Simulation summary

| Formula | Theory | Remark | Activation energy (E_a) relative to the adsorbed reactant state [eV] |
|---|---|---|---|
| decomposition of surface-bound AlH3F to surface-bound AlH2F and hydrogen adatom on Ru(0001) | optB88-vdW//rev-vdW-DF2 | the same calculation in rev-vdW-DF2 missed its lab check | 0.10 |